formula & symmetry & system & functional & remark & result \\
\hline
monoclinic hafnium oxide & P2$_1$/c, no. 14 & barium substitutional on hafnium, charge -2, atom: O with 2 Hf at 1.94 to 2.04 Å and 1 Ba at 2.40 Å, 2.4 Å from the defect & PBEsol ΔSCF on r²SCAN geometries & such values missed their lab check & ΔE$_B$(O 1s) relative to the same site in the perfect lattice -1.04 eV; O 1s core-level binding energy shift relative to the average over O sites in the perfect crystal -1.28 eV \\
amorphous InGaZnO4 with 6.9 OH per nm² & - & O atom (in C5H8InO3; bonded to H and In; accepting an H bond from O) of the adsorbed product of the step O-In(acac)2* + H2O → O-In(OH)(acac)* + Hacac (earlier: In(acac)3 binds at O-H and loses acac as Hacac), coverage 0.86 per nm² & r²SCAN ΔSCF on r²SCAN+rVV10 geometries & not checked against measurements; one small patch, and a learned potential made the glass; the surface is metastable, as it has a lower form; the product may have lower forms & shift in O 1s core ionisation energy relative to oxygen attached to 2 H in H$_2$O gas -4.00 eV; O 1s binding-energy shift excluding final-state relaxation, relative to O coordinated to 2 H in gaseous H$_2$O -1.02 eV; final-state component ΔE$_{final}$ of the O 1s shift from O bonded to 2 H in H$_2$O gas -2.98 eV \\
α-alumina & - & complex of an oxygen self-interstitial and a carbon substitutional on aluminum, charge +1, atom: O with 1 C at 1.41 Å and 1 O at 1.47 Å, part of the defect & PBEsol ΔSCF on r²SCAN geometries & such values missed their lab check & binding-energy shift of the O 1s photoemission peak from its position in the defect-free material 2.58 eV \\
amorphous In-Ga-Zn oxide (In:Ga:Zn = 1:2:1) & - & O atom (neighbours In at 2.05 Å (which has 5 O), In at 2.11 Å (5 O), In at 2.14 Å (4 O); 3.02 Å from the defect) at an O vacancy (charge 0; the missing O was bonded to 1 In and 2 Ga; nearest metals In at 1.6 Å, Ga at 1.7 Å, Ga at 2.9 Å, In at 3.1 Å and Zn at 3.4 Å) & HSE06 ΔSCF on r²SCAN geometries & not checked against measurements; a learned potential made the glass; includes a lasting rearrangement of the glass & O 1s binding energy relative to the average for oxygen in the defect-free film -1.16 eV \\
hexagonal lanthanum oxide & - & antimony substitutional on lanthanum, charge 0, atom: O with 5 La at 2.43 to 2.83 Å, 3.1 Å from the defect & PBEsol ΔSCF on r²SCAN geometries & such values missed their lab check & ΔE$_B$(O 1s) relative to the same site in the perfect lattice -0.20 eV; O 1s core-level binding energy shift relative to the average over O sites in the perfect crystal -0.46 eV \\
GaN(0001)–Al$_2$SiO$_5$ interface structure & - & O atom (bonded to 1 Si at 1.66 Å and 1 Al at 1.71 Å with an angle of 145°; 1.2 Å into the amorphous Al2SiO5 from the interface at the N face (000-1) of GaN) in a stack & r²SCAN ΔSCF on HSE06 geometries & atoms' shifts narrowly missed their lab check; one small model of the interface & core-level shift (CLS) of O 1s from its mean binding energy at interior sites of the amorphous Al$_2$SiO$_5$ -0.81 eV \\
silanol-terminated SiO$_2$ (α-cristobalite, (101) face) with 4.9 single ≡Si–OH sites per nm² & - & O atom (in C7H12HfNO2; bonded to O and Hf) of the adsorbed product of the step O-Hf(C5H5)(NMe2)2* + H2O2 → O-Hf(C5H5)(NMe2)(OOH)* + HNMe2 (earlier: HfCp(NMe2)3 binds at O-H and loses NMe2 as HNMe2), surface coverage 0.61 nm⁻² & PBEsol ΔSCF on r²SCAN+rVV10 geometries & not checked against measurements; the product may have lower forms; less sure, as electrons probably drifted into a level that the hole pulls down & O 1s core-electron binding energy shift (ΔCEBE) from the O with bonded neighbours H and O in H$_2$O$_2$ vapour -3.11 eV \\
amorphous InZnO_x (In/Zn = 1/3) & - & O atom (neighbours Zn at 1.85 Å (which has 4 O), Zn at 1.86 Å (4 O), In at 2.02 Å (6 O); 3.45 Å from the defect) at an O vacancy (charge +2; the missing O was bonded to 4 Zn; nearest metals Zn at 2.4 Å, Zn at 2.5 Å, Zn at 2.6 Å, Zn at 2.6 Å and Zn at 3.3 Å) & HSE06 ΔSCF on r²SCAN geometries & not checked against measurements; a learned potential made the glass; includes a lasting rearrangement of the glass; without the cell's charged background, about 0.2 eV higher per unit of positive charge & O 1s binding energy relative to the average for oxygen in the defect-free film -0.62 eV \\
bare anatase-phase TiO$_2$ (101) substrate & - & O atom (bonded to Mo, and to Ti of the surface) of intact adsorbed MoO2Cl2, surface coverage 0.86 nm⁻² & r²SCAN ΔSCF on r²SCAN+rVV10 geometries & not checked against measurements; partly dissociated, with a bond stretched by over 18% & O 1s core-level shift with respect to Mo-bound O in gaseous MoO$_2$Cl$_2$ -2.09 eV; O 1s BE shift, initial-state part (reference: O bonded to Mo in gas-phase MoO$_2$Cl$_2$) -0.46 eV; O 1s BE shift due to final-state effects, referenced to O bound to Mo in MoO$_2$Cl$_2$ vapor -1.63 eV \\
amorphous In-Ga-Zn oxide (In:Ga:Zn = 10:1:1) & - & O atom (neighbours Zn at 1.94 Å (which has 4 O), In at 2.15 Å (4 O), In at 2.21 Å (5 O), In at 2.30 Å (5 O); 2.46 Å from the defect) at an O vacancy holding two H (charge 0; as two H on metals; the missing O was bonded to 3 In; nearest metals In at 1.7 Å, In at 2.3 Å, In at 2.3 Å, In at 3.1 Å and In at 3.6 Å) & r²SCAN ΔSCF & not checked against measurements; a learned potential made the glass & O 1s binding energy relative to the average for oxygen in the defect-free film 0.37 eV \\
amorphous InGaZnO$_4$ capped with amorphous Al$_2$O$_3$ & - & O atom (bonded to 1 Ga at 1.87 Å, 2 Zn at 2.04 to 2.17 Å and 1 In at 2.17 Å; 3.5 Å from the defect's centre; 4.1 Å into the amorphous InGaZnO4 from the interface) at interstitial H (charge +1; 4.7 Å into the amorphous InGaZnO4 from the interface) in a stack & HSE06 ΔSCF & atoms' shifts narrowly missed their lab check; one small model of the interface; includes a wider rearrangement of the stack; not converged with the cell's size & O 1s BE shift vs. the same atom without the defect 0.44 eV \\
amorphous GaZnO_x (Ga/Zn = 2/1) & - & O atom (neighbours Ga at 1.84 Å (which has 4 O), Ga at 1.87 Å (5 O), Zn at 2.08 Å (4 O), Zn at 2.17 Å (5 O); 2.47 Å from the defect) at an O vacancy (charge +2; the missing O was bonded to 3 Ga; nearest metals Ga at 2.4 Å, Ga at 2.5 Å, Ga at 2.6 Å, Ga at 2.8 Å and Zn at 3.0 Å) & r²SCAN ΔSCF & not checked against measurements; a learned potential made the glass; includes a lasting rearrangement of the glass; without the cell's charged background, about 0.2 eV higher per unit of positive charge & O 1s binding energy relative to the average for oxygen in the defect-free film 0.01 eV \\